DFT results

crystal, space group, case, theory, remark, γ_surf [J m⁻²]
cubic barium gold phosphide Ba₂AuP(331), Fm-3m, -, r2SCAN+rVV10, -, 0.69
tetragonal lithium germanide LiGe(112), I4₁/amd, -, r2SCAN, -, 0.38
cubic V-W compound V₂W(110), Fd-3m, -, r2SCAN, -, 3.32
half-Heusler ScPtSb(110), -, -, r2SCAN, -, 1.35
cubic Ca₆CBi₂O(110), Fm-3m, -, r2SCAN, may be polar, 1.31
Ca3YO4, I4/mmm, (100) surface, r2SCAN, -, 0.68
rhombohedral gallium nitride GaN(10-14), R3m, -, r2SCAN, may be polar, 2.39
half-Heusler TiNiPb(110), -, non-spin-polarized, r2SCAN, -, 1.71
trigonal lithium antimonide Li₈Sb(20-21), P-3m1, -, r2SCAN, -, 0.56
triclinic samarium actinium beryllium oxide SmAc₃Be₄O₁₀(110), P1, -, r2SCAN, -, 1.15
tetragonal thallium gallium aluminum telluride Tl₂GaAlTe₄(321), I-42m, -, r2SCAN+rVV10, -, 0.38
rhombohedral Mg₂AlB₄O(0001), R-3m, -, r2SCAN, perhaps lowered by a distortion, 2.01
cubic Sn-Bi compound Sn₄Bi₃(611), I-43d, -, r2SCAN+rVV10, -, 0.46
rhombohedral Tl₃AsSe₃(01-12), R3m, -, r2SCAN+rVV10, -, 0.30
galena (PbS), -, (311) facet, r2SCAN, -, 0.32
BaPd4Sb3, Cmcm, (041) surface, r2SCAN, -, 0.59